Computed values

Compound & System & Theory & Remark & Change in adsorption energy from the clean surface (positive if weaker) [eV] \\
\hline
SiH3Cl adsorbed on Si-terminated MnP-type RhSi(011) (axes b < a < c) precovered with 12.6 Si per nm² & 1.58 nm² cell & RPBE//rev-vdW-DF2 & the same calculation in rev-vdW-DF2 missed its lab check on clean surfaces; an adsorbed state may be short-lived; the search may have missed a lower arrangement of the layer; the clean surface was searched harder than the layer; it binds differently on the clean surface & 0.10 \\
CH2OH adsorbed on Ru(0001) precovered with 0.6 cymene per nm² & 1.59 nm² cell, cymene: p-cymene & r2SCAN+rVV10//rev-vdW-DF2 & the same calculation in rev-vdW-DF2 missed its lab check on clean surfaces; the clean surface's cell may differ in width & 0.05 \\
AlH(CH3)2/NiAl(110) (Al/Ni termination, acac precoverage 2.4 × 10¹⁴ cm⁻²) & 1.64 nm² cell, acac: acetylacetonate & optB88-vdW//rev-vdW-DF2 & the same calculation in rev-vdW-DF2 missed its lab check on clean surfaces; an adsorbed state may be short-lived; the clean surface's cell may differ in width & 0.08 \\
atomic Si adsorbed on Si-terminated C54-TiSi2(111) precovered with 8.8 Si per nm² & 1.82 nm² cell & r2SCAN+rVV10//rev-vdW-DF2 & the same calculation in rev-vdW-DF2 missed its lab check on clean surfaces; the surface itself rearranges; the search may have missed a lower arrangement of the layer; the clean surface's cell may differ in width & -0.21 \\